[rev-vdW-DF2] reaction cyclo[CCH2CHCHCHCHCHCH]* → CH2CCHCHCHCHCHCH* on Al-terminated θ-CuAl2(001): C-C distance in the transition state (breaking bond) = 2.05 Å, magnitude of the transition state's imaginary frequency (rigid slab) = 390 cm-1, net Bader charge on the adsorbate in the transition state = -3.02 e, zero-point correction to the forward barrier = -0.07 eV
[HSE] ZnO (zinc(II) oxide), Se-on-O substitution, charge +1, spin 1/2, about C1 symmetry, nucleus: O with 4 Zn at 1.95 to 1.99 Å, 3.29 Å from the atom with the most spin: isotropic ¹⁷O hyperfine coupling a = -8.84 MHz, axial ¹⁷O hyperfine coupling b (A∥ = a + 2b) = -7.35 MHz, quadrupole coupling eQVzz/h of ¹⁷O = -0.76 MHz, field-gradient asymmetry η = 0.40, net spin on the atom (in its Voronoi cell) = 0.043 electrons, net s spin on the atom (in its PAW sphere) = 0.001 electrons
[RPBE//r2SCAN+rVV10] bare Ru(0001), H2 adsorbed on a full inhibitor layer of methanesulfonic acid (bound by MeSO3H → CH3SO3* + ½ H2; 5.7 per nm²), 1.57 nm² cell (remark: r2SCAN+rVV10 missed its lab check on layers' densities and losses; the reference surface relaxed to a lower form): molecular adsorption energy (negative if bound) = -0.16 eV
[transition-state theory on r2SCAN+rVV10] clean (110) surface of tungsten, reaction HfCp2Cl2 → Hf(C5H5)2Cl* + Cl* (HfCp2Cl2 = dichlorobis(cyclopentadienyl)hafnium) at a full inhibitor layer of (dimethylamino)trimethylsilane (bound by SiMe3(NMe2) → SiC5H14N* + ½ H2; 2.0 per nm²), less one molecule per cell,, 1.48 nm² cell, gas at 10 Pa (remark: not checked against measurements; with estimated vibrations): log10 of the forward rate per site in s⁻¹, ignoring the reverse reaction (250 °C) = 4.1
[ωB97M-V//ωB97X-D3(BJ)] ion-pair production in the gas phase (e + CF3OCHF2 → CF3⁺ + CHF2O⁻ + e), parent molecule: difluoromethyl trifluoromethyl ether (remark: not checked against measurements): thermochemical threshold energy at 0 K = 9.70 eV
[RPBE//rev-vdW-DF2] bond-breaking step that turns adsorbed CH3N(C)CH2CH2NC into adsorbed CH3N(C)CH2CHNC plus hydrogen adatom on Al/Co-terminated CoAl(110) (remark: not checked against measurements): reaction energy (each species adsorbed separately) = 0.21 eV
[r2SCAN with semicore states] amorphous mixed oxide of indium, gallium and zinc in the atomic proportions 1:3:6, O atom (bonded to 1 Ga and 2 Zn at 1.85 to 1.94 Å) (the higher in coupling of 2 such), defect-free, quenched sample 3 (remark: such values missed their lab check; a learned potential made the glass): quadrupole coupling C_Q of ¹⁷O = 5.81 MHz
[LAK with a full core hole on r2SCAN geometries] amorphous mixed oxide of indium, gallium and zinc in the atomic proportions 2:2:1, O atom (neighbours In at 2.02 Å (which has 5 O), In at 2.06 Å (5 O), In at 2.32 Å (6 O)), defect-free, quenched sample 3, 1 eV broadening, energy scale calibrated to ZnO's measured peak (remark: not checked against measurements; a learned potential made the glass): peak cross-section of the O K-edge absorption (1st of 2 peaks) = 0.99 Mb, peak cross-section of the O K-edge absorption (2nd of 2 peaks) = 0.53 Mb
[B2GP-PLYP-D3(BJ)//ωB97X-D3(BJ)] gas-phase dissociative electron attachment e⁻ + Ti(NH2)3(NMe2) → Ti(NH2)2(NMe2) + NH2⁻ (remark: not checked against measurements): thermochemical threshold energy at 0 K = 3.16 eV
[r2SCAN on r2SCAN+rVV10 geometries] amorphous SiO2 with 4.1 OH per nm², N atom (in a molecule with no bond to the surface; bonded to 2 C and Sn; accepting an H bond from O) of intact adsorbed Sn(NMe2)4, coverage 0.69 per nm² (remark: one small patch, and a learned potential made the glass; the surface is metastable, as it has a lower form; at best metastable, as a reacted form is lower): Bader charge of N (ground state) = -1.24 e, Bader charge of N (with the core hole, counting its charge) = -1.18 e, adsorbate's gain of Bader electrons with the core hole (which overstates the charge transfer) = 0.13
[r²SCAN] ferroelectric orthorhombic hafnium dioxide, Ag in an interstitial position (remark: this charge state isn't settled): Bader charge of the Ag atom (defect charge -3) = -0.50 e
[GGA-PBEsol] a single Ru adatom on one layer of pseudomorphic Ir on Cu(111) (remark: the same calculation in r2SCAN+rVV10 missed its lab check on metal adatoms; functionals disagree on its spin; the added element's arrangement is assumed): adsorption energy from the free atom (negative if bound) = -5.919 eV
[RPBE on rescaled rev-vdW-DF2 geometries] substitutional Ge on one Si site 3.0 Å below the Si-terminated NiSi2(111) surface (remark: the same calculation in rev-vdW-DF2 missed its lab check on pure metals): substitution energy (Ge taken from solid Ge, Si returned to solid Si) = 0.46 eV, segregation energy (from the like site 4.6 Å deep, negative if this site is favored) = 0.01 eV
[HSE06 on r2SCAN geometries] amorphous mixed oxide of indium, gallium and zinc in the atomic proportions 1:1:4, Zn atom (bonded to 4 O; 3.86 Å from the defect) at interstitial H (charge -1; as a hydroxyl; nearest metals Zn at 2.5 Å, Zn at 2.5 Å, Zn at 2.5 Å, Zn at 2.6 Å and Zn at 3.1 Å) (remark: such values missed their lab check; a learned potential made the glass; metals trap two of the electrons, and in HSE06 such forms are almost never as stable as charge +1): quadrupole coupling C_Q of ⁶⁷Zn = 19.8 MHz
[LAK on r2SCAN geometries] amorphous InGaZnO4 (a-InGaZnO4), O atom (bonded to 1 In, 2 Ga and 1 Zn; 3.75 Å from the defect) at an O vacancy (charge 0; the missing O was bonded to 1 In, 1 Ga and 1 Zn; nearest metals In at 1.4 Å, Ga at 1.6 Å, Zn at 2.3 Å, Zn at 2.8 Å and Zn at 3.0 Å) (remark: such values missed their lab check; a learned potential made the glass): quadrupole coupling C_Q of ¹⁷O = -3.19 MHz
[r²SCAN] cubic SiC (carborundum) (F-43m), glide on (111) with slip vector 1/2[1-10], in the shuffle set, under 3% compressive strain along the plane's normal, counting the work against that constant stress (remark: not checked against measurements): unstable stacking fault energy (also relaxed sideways) = 3840 mJ/m², fraction of the slip at the energy's maximum (also relaxed sideways) = 0.5
[GGA-PBEsol] anatase TiO2 co-doped with 3 Ga and 3 Ta on Ti sites per 8 formula units, one quasi-random cell, stress-free, space group P1, the ideal anatase cell's axes a ≤ b, single domain at 0 K and fixed strain (remark: the same calculation in r2SCAN+rVV10 missed its lab check): mean static permittivity = 26.1, static permittivity along a = 21.1, static permittivity along b = 40.5, static permittivity along c = 16.6
[r2SCAN+rVV10] polar orthorhombic (Pca21) Hf0.5Zr0.5O2 with Fe on 18.8% of the cation sites and compensating vacancies on 4.69% of the O sites, stress-free, one quasi-random Hf13Zr13Fe6O61 cell (remark: not checked against measurements; an electronic state is unsure): mean optical permittivity = 5.17
[PBEsol (partly with r2SCAN force constants) + T-matrix and Boltzmann transport] wurtzite GaN (P63mc), K on Ga's site, charge -2, no free-carrier scattering, 1e20 defects/cm³, averaged over directions (remark: the same calculation in r2SCAN missed its lab check on dopants that give free carriers; the defect's scattering is probably a little low): lattice thermal conductivity at 200 K = 125 W/(m K), lattice thermal conductivity at 400 K = 73.7 W/(m K), lattice thermal conductivity at 600 K = 54.4 W/(m K)
[transition-state theory on RPBE//r2SCAN+rVV10] clean cobalt (0001) surface, reaction MoO2Cl* → MoO2* + Cl* (further dissociation; following MoO2Cl2 → MoO2Cl* + Cl*; the grafted Mo is bonded to four Co of the surface), 0.84 nm² cell (remark: not checked against measurements): log10 of the rate constant of crossing the barrier in s⁻¹ (100 °C) = 1.6, log10 of the rate constant of crossing the barrier in s⁻¹ (200 °C) = 4.0, log10 of the rate constant of crossing the barrier in s⁻¹ (300 °C) = 5.5, log10 of the rate constant of crossing the barrier in s⁻¹ (400 °C) = 6.5
[ωB97M-V//ωB97X-D3(BJ)] gas-phase dissociation TeCl(OEt) → TeCl + OEt (remark: not checked against measurements; a structure keeps a stray imaginary mode): bond dissociation energy at 0 K = 2.14 eV
[PBEsol (partly with r2SCAN force constants) + T-matrix] β-Si3N4 (P63/m), Ti on Si's site, neutral (remark: not checked against measurements; this method makes the pure crystal's conductivity far too high): resonant phonon-scattering frequency = 5.0 THz
[r2SCAN + a Boltzmann size-effect model] orthorhombic RuSb (Pnma), (110) top surface, current in that plane and perpendicular to [001], single crystal with fully diffuse surfaces (remark: not checked against measurements; its bulk resistivity comes from a calculation that missed its lab check): square-wire resistivity at 295 K (5 nm wide) = 112 μΩ cm, square-wire resistivity at 295 K (10 nm wide) = 94.3 μΩ cm, square-wire resistivity at 295 K (20 nm wide) = 86.0 μΩ cm
[r2SCAN with HSE06 band edges] orthorhombic perovskite lead zirconium oxide (Pbam), Au-on-Zr substitution, with the pure elements as reservoirs (remark: not checked against measurements): formation energy with Fermi level in mid gap = 10.13 eV, most stable charge with Fermi level in mid gap = -3 e